## one Ne atom on free-standing monolayer 1H-WS2 with a vacancy of one W and three of its S neighbours (cut from the upper face), TS geometry for crossing the membrane
r2SCAN+rVV10 results
remark: the defect has reconstructed, with an atom moved to another site
signed height above the sheet's mid-plane: -0.41 Å
in-plane offset d∥ relative to the defect center: 0.40 Å
Ne Bader charge: -0.09 e
nearest-neighbor distance from guest Ne to sheet W: 2.98 Å
nearest-neighbor distance from guest Ne to sheet S: 2.58 Å
pore widening as mean in-plane displacement of the nearest W atoms away from the guest: 0.09 Å